Calculated properties

r2SCAN predicts that TiRhP (P$\bar{6}$2m) has a mean net atomic charge of Ti from Bader analysis of 1.51 e, a mean net atomic charge of Rh from Bader analysis of -0.58 e and a mean net atomic charge of P from Bader analysis of -0.93 e.

r2SCAN gives Pd12Cu6Au (R-3) a mean net atomic charge of Pd from Bader analysis of -0.12 e, a mean net atomic charge of Cu from Bader analysis of 0.26 e and a mean net atomic charge of Au from Bader analysis of -0.17 e.

r2SCAN predicts that Ra$_2$CaSeO$_6$ (Fm$\bar{3}$m) has a mean net atomic charge of Ra from Bader analysis of 1.62 e, a mean net atomic charge of Ca from Bader analysis of 1.59 e, a mean net atomic charge of Se from Bader analysis of 2.82 e and a mean net atomic charge of O from Bader analysis of -1.27 e.

r2SCAN gives Na$_3$LiPa$_2$S$_6$ (C2/m) a mean net atomic charge of Na from Bader analysis of 0.87 e, a mean net atomic charge of Li from Bader analysis of 0.92 e, a mean net atomic charge of Pa from Bader analysis of 2.24 e and a mean net atomic charge of S from Bader analysis of -1.33 e.

r2SCAN predicts that Mg2RhSn2 (C2/m) has a mean net atomic charge of Mg from Bader analysis of 1.55 e, a mean net atomic charge of Rh from Bader analysis of -1.82 e and a mean net atomic charge of Sn from Bader analysis of -0.64 e.

r2SCAN predicts that Ag2InS3 (Fdd2) has a mean net atomic charge of Ag from Bader analysis of 0.48 e, a mean net atomic charge of In from Bader analysis of 1.33 e and a mean net atomic charge of S from Bader analysis of -0.77 e.

r2SCAN predicts that Hf2Zr2Ti3 (C2/m) has a mean net atomic charge of Hf from Bader analysis of -0.05 e, a mean net atomic charge of Zr from Bader analysis of -0.40 e and a mean net atomic charge of Ti from Bader analysis of 0.30 e.

r2SCAN predicts that Li$_3$Pm$_2$ErS$_6$ (C2/m) has a mean net atomic charge of Li from Bader analysis of 0.91 e, a mean net atomic charge of Pm from Bader analysis of 1.94 e, a mean net atomic charge of Er from Bader analysis of 1.96 e and a mean net atomic charge of S from Bader analysis of -1.43 e.

r2SCAN predicts that EuHAsO$_4$ (P2/c) has a mean net atomic charge of Eu from Bader analysis of 1.69 e, a mean net atomic charge of H from Bader analysis of 0.63 e, a mean net atomic charge of As from Bader analysis of 2.78 e and a mean net atomic charge of O from Bader analysis of -1.28 e.

r2SCAN gives Ca3PtP2 (Pnma) a mean net atomic charge of Ca from Bader analysis of 1.39 e, a mean net atomic charge of Pt from Bader analysis of -1.11 e and a mean net atomic charge of P from Bader analysis of -1.54 e.

r2SCAN predicts that ZrNi2Pt (Cmcm) has a mean net atomic charge of Zr from Bader analysis of 1.75 e, a mean net atomic charge of Ni from Bader analysis of -0.28 e and a mean net atomic charge of Pt from Bader analysis of -1.19 e.

r²SCAN+rVV10 predicts that KTlIn$_2$I$_4$ (P2/m) has a mean net atomic charge of K from Bader analysis of 0.82 e, a mean net atomic charge of Tl from Bader analysis of 0.58 e, a mean net atomic charge of In from Bader analysis of 0.64 e and a mean net atomic charge of I from Bader analysis of -0.67 e.